Simulation summary

DFT-r2SCAN gives P on Si's site next to a vacancy of O in HfSiO4 in I41/amd (in its lowest form at each charge) (remark: not checked against measurements) a lowest principal value of the force dipole tensor at defect charge q = +1, Fermi level at the top of the valence band (positive when it dilates the crystal) of -10.0 eV, an intermediate principal value of the elastic dipole tensor (positive = expansive) for charge state +1, Fermi level at the VBM of -5.6 eV and a maximum eigenvalue of the elastic dipole tensor Pij for q = +1 and EF = E_VBM (positive = expansive) of -3.2 eV.
RPBE//r2SCAN+rVV10 predicts that the reaction O-HfCl3* + tBuOH → O-HfCl2(OtBu)* + HCl (co-reactant's ligand exchange; following O-H* + HfCl4 → O-HfCl3* + HCl; the grafted Hf is bonded to one O and one OH of the surface) on α-cristobalite SiO2(101) with 4.9 single silanols per nm² (1.63 nm² cell) (remark: not checked against measurements) has a pre-reaction adsorption energy, negative when bound of -0.05 eV, a reaction energy after desorption of the gaseous product, relative to the separated reactants of 0.34 eV, an energy of the separated products relative to the separated reactants, at the best site found of 0.30 eV, an E_rxn with the gaseous product still adsorbed, relative to the separated reactants of 0.44 eV and an energy cost of desorbing the gaseous product from the surface of -0.10 eV.
harmonic transition-state theory on rev-vdW-DF2 gives the reaction Mo(Cp)* → Mo* + (Cp)* on Mo(110) (remark: this method missed its lab check on barriers) a log10 of the forward rate coefficient in s⁻¹ at 200 °C of 11.0, a log10 of the forward rate coefficient in s⁻¹ at 300 °C of 11.3, a log10 of the forward rate coefficient in s⁻¹ at 400 °C of 11.5 and a log₁₀(k_−1/s⁻¹), reverse step, per site with θ = 1 for each reacting adsorbate, T = 300 °C of 11.1.
RPBE//r2SCAN+rVV10 gives the etch step (*Si)2(*SiH)SnF + HF(g) → (*Si)(*SiH)SnF2 + *SiH (HF breaking the Sn-Si back bond; Sn in place of the reacting Si atom) on Si(100)-(2×1):H with one H per dimer atom (1.18 nm² surface cell) (remark: not checked against measurements) an initial-state adsorption energy Ead (negative for binding) of -0.26 eV and a product energy minus the sum of the isolated reactant energies of 0.28 eV.
ωB97M-V//ωB97X-D3(BJ) predicts that gaseous HfCl3(OtBu) (name: (tert-butoxo)trichlorohafnium) has an O 2p AO contribution to the ionized MO (vertical ionization) of 46 %, a C 2p AO contribution to the ionized MO (vertical ionization) of 28 %, a Cl 3p AO contribution to the ionized MO (vertical ionization) of 14 %, a H 1s AO contribution to the ionized MO (vertical ionization) of 5 % and a hole-orbital RMS radius (vertical ionisation) of 2.1 Å.
DFT-r2SCAN gives an Au_Al center in CuAu-I GaAlAs₂ (atomically ordered alloy) a QTAIM charge of the Au atom with the defect in the 0 charge state of -0.23 e, a QTAIM charge of the Au atom with the defect in the -1 charge state of -0.27 e and a QTAIM charge of the Au atom with the defect in the -2 charge state of -0.32 e.
rev-vdW-DF2 gives the transfer of SnCl₂ from the crystal to the gas phase (chain structure, space group Pnma, 4 formula units per primitive cell) (remark: this method missed its lab check on differences between like compounds; this functional's sublimation energies depend on the pseudopotentials) a static-lattice sublimation energy of 136.9 kJ/mol and a molar sublimation enthalpy Δ_subH_m(298 K) of 132.3 kJ/mol.
r2SCAN+rVV10 gives the reaction Si-C + HF → Si-F + H-C of one molecule with one Si-C bond in a-SiCN:H (39 at.% H, Si₃₆N₂₂C₂₈H₅₄) (one typical bond, r(Si–C) = 1.91 Å, CN(attacked Si) = 1 N + 3 C, CN(leaving C) = 4 Si, θ at C = 99°, 102°, 108° relative to the bond) (remark: the glass is a bond-switching model) a zero-point energy correction to the pre-reaction complex energy (relative to the free gas and the empty glass) of 0.06 eV, a change in zero-point energy from the isolated gas molecule and empty glass to the transition state of -0.05 eV and a ZPE(products) − ZPE(free reactant molecule) − ZPE(empty glass) of 0.11 eV.
PBE0-D3(BJ) predicts that the gas-phase reaction InBr3(py) → InBr3 + pyridine (py: pyridine) has a r(In-N), leaving ligand, reactant geometry of 2.266 Å, an overall Wiberg-Mayer bond order between the leaving ligand and the rest of the complex of 0.40, an inverse compliance constant of the breaking bond of 106 N/m, a net charge on the dissociating ligand in the undissociated reactant from Bader analysis of 0.15 e and an electronic dissociation energy to unrelaxed fragments of 152 kJ/mol.
r2SCAN+rVV10//rev-vdW-DF2 predicts that surface decomposition of SiH₃* to SiH₂* + H* on the Si termination of CoSi₂(111) (remark: not checked against measurements) has a reaction energy E_rxn, non-interacting separate adsorbates of -0.46 eV.
rev-vdW-DF2 gives Ta(N(CH3)2)5 adsorbed on Si-terminated TaSi2(10-12) (remark: this method missed its lab check on binding energies) a harmonic ΔG_ads at 200 °C, 10 Pa of 0.47 eV, a harmonic ΔG_ads at 300 °C, 10 Pa of 0.76 eV and a harmonic ΔG_ads at 400 °C, 10 Pa of 1.05 eV.
HSE06-D3(BJ)//r2SCAN+rVV10 predicts that the reaction AsH3 → AsH2* + H* (with the H going to the surface's N, opening one of the surface's Si-N bonds) on amorphous Si₃N₄ with 4.3×10¹⁴ cm⁻² NH₂ and 4.3×10¹⁴ cm⁻² NH (1.16 nm² supercell) (remark: r2SCAN+rVV10 missed its lab check on barriers; its edge-sharing tetrahedra may be unusually reactive; one patch of a glass that a learned potential made; the slab has a lower form) has a surface reaction barrier starting from the adsorbed state of 1.04 eV and a transition-state energy referenced to the reactants at infinite separation of 0.53 eV.
DD-r2SCAN gives a nearest-neighbor V_In–Sn_In pair in InGaZnO₄ in P2/m (ordered cations, ground-state configuration in each charge state) (remark: not checked against measurements) a relaxation volume for q = -1, EF at the VBM of -0.6 Å³ and a ΔV_rel (q = -1, EF = EC) of -4.3 Å³.
r2SCAN+rVV10 predicts that a 4-atom Ni cluster on Cu(111) (unreacted with the surface) (remark: this method missed its lab check) has an energy of the heaped or upright form less the flat-lying form of 0.42 eV.
PBEsol ΔSCF on HSE06 geometries predicts that a Si atom (bonded to 4 O at 1.58 to 1.74 Å; 2.3 Å from the defect's centre; 3.3 Å into the amorphous SiO2 from the interface) at interstitial H (charge +1; 4.3 Å into the amorphous SiO2 from the interface) in a stack of SiO2 on Si(110) (remark: atoms' shifts narrowly missed their lab check; one small model of the interface; the frozen core made Si's shifts 12% too large in test molecules; includes this model's interface dipole) has a silicon 2p core-electron binding energy relative to its average inside the Si with the defect absent of 4.93 eV, an initial-state part of ΔEB(Si 2p) w.r.t. the mean EB of interior sites in the Si with the defect absent of 2.78 eV and a contribution of final-state effects to ΔEB(Si 2p), measured from the mean EB inside the Si without the defect of 2.15 eV.
transition-state theory on rev-vdW-DF2//r2SCAN+rVV10 gives the reaction O-H* + Ru(EtCp)(NC4H4) → O-Ru(EtCp)* + pyrrole (Ru(EtCp)(NC4H4) = (ethylcyclopentadienyl)(pyrrolyl)ruthenium) on a-HfO₂ slab with 6.7 surface OH per nm² (1.19 nm² slab cell, gas phase at 10 Pa) (remark: this method missed its lab check on sticking probabilities; one patch of a glass that a learned potential made) an activation energy for reaction out of the adsorbed state from the Arrhenius equation at 250 °C of 1.52 eV, a decadic logarithm of the rate coefficient in s⁻¹ for reaction out of the adsorbed state at 250 °C of -2.3, a base-10 logarithm of the reverse rate coefficient in s⁻¹ at 250 °C of 12.4 and a log10 of the reaction probability at 250 °C of -7.1.
DFT-r2SCAN predicts that LiTaO₃ in R3c (LiNbO₃ structure, under uniaxial tensile stress along [101̄1]) has a lowest vibrational frequency of a small supercell strained 10% in tension (rigid translations removed, imaginary shown as negative) of 2.11 THz and a lowest vibrational frequency of a small supercell strained 12.5% in tension (rigid translations removed, imaginary shown as negative) of 2.32 THz.
ωB97M-V/SMD//B3LYP-D4 predicts that the Ge–Si oxidation reaction between HO₂⁻ and the GeH₂(OH)–SiH₃ molecular cluster model of SiGe in aqueous solution (multistep oxidation in 1 M etchant with 3 extra explicit solvent waters) (remark: this method missed its lab check; the change with temperature is unreliable; ωB97M-V's barriers for Ge and SiGe are far above those from measured etch rates) has an overall free-energy barrier ΔG‡ (80 °C, largest climb from the reactants or any earlier minimum) of 43.8 kJ/mol and a log10 of the pseudo-first-order Eyring rate constant per bond in s⁻¹ at 80 °C and 1 mol/L etchant of 6.4.
r2SCAN on HSE06 geometries gives a C_N center in h-BN (at the measured lattice, charge 0, spin 1/2, about D3h symmetry, nucleus: B with 3 N at 1.44 to 1.45 Å, 3.85 Å from the atom with the most spin, mean of 6 alike) (remark: in a test radical the isotropic part was over 25% off the all-electron value) an a_iso(¹¹B) of -1.87 MHz and a ¹¹B anisotropic hyperfine constant b (A∥ = a + 2b) of 0.38 MHz.
DFT-r2SCAN gives silicon on the gold sublattice at the γus configuration for (111) slip by 1/6[112̄] in Au in Fm3̄m a Bader charge on Si at the site closest to the fault plane of 0.61 e, a nearest-neighbour distance of Si at the site closest to the fault plane of 2.724 Å, a QTAIM charge of Si at a site remote from the fault of 0.55 e, a distance between Si and its closest neighboring atom, far from the fault of 2.882 Å and a relaxation volume at a bulk-like site far from the fault plane of -2.0 Å³.
LAK on r2SCAN geometries gives an O atom (bonded to 1 Ga and 2 Zn; 2.78 Å from the defect) at interstitial H (charge -1; as H on metal; nearest metals Ga at 1.6 Å, Zn at 2.0 Å, Zn at 2.8 Å, Zn at 2.9 Å and Zn at 3.1 Å) in amorphous gallium-zinc oxide (1:5 Ga:Zn) (remark: such values missed their lab check; a learned potential made the glass; usually not the lowest form at this charge; includes a lasting rearrangement of the glass; the sign means little, as η is near 1) an oxygen-17 quadrupolar coupling C_Q of -3.42 MHz.
ωB97X-D3(BJ) gives gaseous GaHI (name: hydridoiodogallium) a Ga–H distance of 1.595 Å, a Ga–I distance of 2.486 Å and a H–Ga–I interatomic angle of 117 deg.
ωB97X-D3(BJ) predicts that gaseous Al(N(CH3)2)Cl2 has a dipole moment of 2.37 D.
ωB97M-V//r2SCAN+rVV10 gives HCl adsorption on GaN(0001) with F coverage of three quarters relative to the top Ga atoms (coverage 0.95 per nm², reacted: split into Cl (on Ga) and H (on F), 1 Cl-H bond opened) (remark: not checked against measurements; the slab has an unscreened polarization field; other products may be lower) an E_ads for reactive adsorption from the gas phase (negative if exothermic) of -1.44 eV.